{"formula": "Ni at the fcc Al Σ5 (310)[001] symmetric tilt GB", "case": "most stable interstitial site, one solute atom per 1.01 nm²", "xc": "r2SCAN meta-GGA", "remark": "this method missed its lab check; may depend on the cell's size", "segregation energy ΔE_seg from a bulk Al substitutional site (negative if bound) [eV]": -0.93}